DFT results

Hf2S6Zr (#12) by PET-OMat-S+D3(BJ) (machine-learned potential) -> V/N 21.6 A^3/atom
Ni2O4Zn (#88) by PBE -> total magnetic moment per atom 0.29 Bohr magnetons per atom
O4SiSn (#65), neutral O interstitial, periodic cell with 24 atoms by rSCAN -> theoretical max. energy gap near EF 2.626 eV, theoretical gap between the highest occupied and lowest unoccupied levels 2.626 eV
(0 0 1)-oriented FeSi-type chromium monosilicide surface, 6.8-Å-thick slab by LDA (remark: doubtful) -> γ_surf 2.51 J/m2
GaInSe2 (#160), nanosheet, 2-layer by PBE+D3(BJ) (remark: doubtful) -> ionization potential (IP) 5.73 eV
Ge3Pb (#63) by SevenNet-0 (machine-learned potential) (remark: doubtful: it relaxed to a cell whose proportions differ from the given one's by over 8%) -> E_f 0.13 eV/atom
GePd2 (#157) by PBEsol -> unit-cell edge length a 6.719 Å, c 3.384 Å
MgO4SiZn (#74), neutral vacancy on the Zn sublattice, 28-atom host supercell, chemical potentials taken from the elemental phases by SevenNet-0 (machine-learned potential) -> ΔEf 4.27 eV
(0 0 1)-oriented K2NiF4-type CrO4Sr2 surface, 12.7-Å-thick slab by PET-OMat-S (machine-learned potential) -> γ_surf 0.52 J/m2
VSnSSe3 (Cm) by PBE+D3(BJ) -> V/N 21.8 A^3/atom
(0001)-oriented Ni3Sn surface (#194), 6.3-Å-thick slab by PBEsol -> workfunction 4.80 eV
As2Ge3P4Si3 (#8), nanosheet, 2-layer by PBE+D3(BJ) -> theoretical band-gap energy 1.04 eV
AlInO8Sc2Zn2 (#8) by SevenNet-l3i5 (machine-learned potential) -> V/N 12.3 A^3/atom
Hg3SeTe4Zn2 (#160) by MACE-MPA-0 (machine-learned potential) -> lowest Γ-point phonon frequency excluding acoustic modes (imaginary reported as negative) 19.82 cm-1
Ni2Cu3Au3 (P2/m) by EAM (force field) -> incompressibility 115 GPa
GaLuO3 (#8), neutral vacancy on the Lu sublattice (6-fold site), periodic cell with 30 atoms by WC -> net magnetic moment of the simulation cell (spin only) 3 μB, highest spin magnetic moment among all atomic sites 0.464 μB